Computed values

Compound & Space group & System & Functional & Surface energy σ [J m⁻²] \\
\hline
B2 ScRu & - & (110)-oriented surface & r²SCAN+rVV10 & 2.30 \\
L12 HoAl₃ & - & (111)-oriented surface & r2SCAN meta-GGA & 1.35 \\
eta-Ti3N2 & R-3m & (0001) surface & r2SCAN meta-GGA & 2.68 \\
LaSb₃Se₆ & No. 11 & (201)-oriented surface & r2SCAN meta-GGA & 0.24 \\
ordered In₀.₅Al₀.₅Bi & No. 122 & (211)-oriented surface & r²SCAN+rVV10 & 0.55 \\
BiScS₂ & No. 11 & (101)-oriented surface & r2SCAN meta-GGA & 0.41 \\
magnesium niobate & No. 14 & (101)-oriented surface & r2SCAN meta-GGA & 0.91 \\
Mg₈AlSb₇F₄₀ & No. 1 & (111)-oriented surface & r2SCAN meta-GGA & 0.42 \\